Simulation summary

DFT (PBEsol) run on LuGa2AlS6 (R3), +1.5% biaxial strain in the (0001) plane finished: hole eff. mass (directional harmonic avg.) = 0.770 m_0, strain energy = 4.339 meV atom⁻¹, average in-plane stress (σ_xx + σ_yy)/2 (tensile > 0) = 2.455 GPa
DFT (PBE) run on ZrO2 (zirconium oxide) (Pbcn, orthorhombic) finished: hole eff. mass (directional harmonic avg.) = 2.463 m_0
DFT (PBEsol) run on InBN2 (P3m1, trigonal) finished: hole eff. mass (directional harmonic avg.) = 0.376 m_0
r2SCAN+D4 run on HgBe7Te8 (mercury beryllium telluride) (Pm, monoclinic) finished: hole eff. mass (directional harmonic avg.) = 0.341 m_0
DFT (PBE) run on Ga5InN6 (gallium indium nitride) (P3m1, trigonal) finished: hole eff. mass (directional harmonic avg.) = 0.489 m_0
PBE+D3 run on HgCd3S3Se (Pm, monoclinic) finished: hole eff. mass (directional harmonic avg.) = 0.214 m_0
DFT (PBE) run on Zn3CdS2Se2 (Cmm2, orthorhombic) finished: hole eff. mass (directional harmonic avg.) = 0.279 m_0
r2SCAN meta-GGA run on LuYSi2O7 (C2/m, monoclinic), under biaxial strain of -0.5% in the (100) plane finished: hole eff. mass (directional harmonic avg.) = 2.710 m_0, strain energy = 0.568 meV atom⁻¹, average in-plane stress (σ_xx + σ_yy)/2 (tensile > 0) = -1.102 GPa
DFT (PBE) run on B2CS (P3m1, trigonal) finished: hole eff. mass (directional harmonic avg.) = 0.544 m_0
DFT (PBE) run on Cs2ZrCl3I3 (R3m) finished: hole eff. mass (directional harmonic avg.) = 0.706 m_0
DFT (PBE) run on Hf3SnO8 (hafnium tin oxide) (Pmm2, orthorhombic) (remark: doubtful) finished: hole eff. mass (directional harmonic avg.) = 1.443 m_0
DFT (PBE) run on Hf2N2S (P63/mmc) finished: hole eff. mass (directional harmonic avg.) = 0.435 m_0